Simulation summary

C_O near the a-HfO2/a-InGaZnO4 interface, 3.7 angstroms inside the InGaZnO4 (amorphous) from interface 2 by hybrid DFT (HSE06) (remark: one site in one model; a metastable level; includes a wider rearrangement of the stack; an unsure charge correction; this method missed its lab check) -> transition level above valence band of amorphous InGaZnO4 (+5/+4) 1.04 eV
C_O near the a-Al2O3/a-InGaZnO4 interface, 0.1 angstroms inside the InGaZnO4 (amorphous) from interface 2 by HISS (remark: one site in one model; one charge is only metastable; the glass itself may hold the carrier; includes a wider rearrangement of the stack; an unsure charge correction; its depth differs with its charge; the same calculation in HSE06 missed its lab check) -> transition level above valence band of amorphous InGaZnO4 (+4/+3) 3.77 eV, transition level above valence band of amorphous InGaZnO4 (+2/+1) 3.62 eV
N_O + H near the interface of amorphous SiO2 on amorphous InGaZnO4, 6.5 angstroms inside the InGaZnO4 (amorphous) from interface 1 by HISS (remark: one site in one model; a metastable level in HSE06; the passivant doesn't stay bonded at the defect; includes a wider rearrangement of the stack; an unsure charge correction; the same calculation in HSE06 missed its lab check) -> transition level above valence band of amorphous InGaZnO4 (+2/+1) 2.53 eV